Computed values

amorphous Si₄₄O₆₆ (SiOₓ, x = 1.5), one triplet O2 molecule, at one cell's bottleneck, in a ring of 6 Si and 6 O atoms, centred 1.99 Å from the nearest atom of the undisturbed glass, closest contact O to O 2.37 Å, at the transition state / r²SCAN+rVV10 (remark: the glass is a bond-switching model; the search can miss sites where the gas takes an electron or reacts) / highest harmonic frequency from the guest-only partial Hessian 1530 1/cm / 2nd highest guest harmonic frequency in the frozen-host approximation 330 1/cm / 3rd largest harmonic wavenumber of the guest species with the host immobilized 270 1/cm / 4th highest harmonic frequency of the guest (host atoms fixed) 230 1/cm / 5th highest harmonic frequency of the guest (host atoms fixed) 210 1/cm